First-principles data

We ran r2SCAN on r2SCAN+rVV10 geometries on a surface Hf atom (bonded to 6 O, and to N of the adsorbate; 1.7 Å below the adsorbate-free surface's top heavy atom; one of 2 alike) beside the adsorbed product of the step O-H* + Hf(NEt2)4 → O-Hf(NEt2)3* + HNEt2 on HfO₂(-111) (monoclinic, hydroxylated, 2.3 terminal OH nm⁻² + 2.3 bridging OH nm⁻²) (adsorbate coverage of 0.76 per nm²) (remark: the product may have lower forms) and found that its Bader charge of Hf (ground state) is 2.65 e, its Bader charge of Hf (with the core hole, counting its charge) is 2.76 e and its range of the initial-state Hf 4f7/2 shifts over the like atoms (highest less lowest) is 0.11 eV.